Calculated properties

r2SCAN meta-GGA run on TaMoRu₂Ni₂Si₆ [Cm], ε_[001] = +3%, uniaxial finished: volume = 14.9 Å³ per atom
MACE-MPA-0 (machine-learned potential) run on V₃MoC₄ [P4/mmm] (remark: without LO-TO splitting) finished: top optical phonon = 639 cm⁻¹
r²SCAN+rVV10 run on NiS₂F₂ [C2/m] finished: computed band gap = 0.00 eV
r²SCAN+D3(BJ) run on Bi₃Se₄ [R3̄m], ε_[0001] = +1%, uniaxial finished: density of states within about 0.2 eV of the Fermi level = 0.382 states/eV per atom, energy relative to the unstrained cell = 0.157 meV/atom, uniaxial stress, positive in tension = 0.229 GPa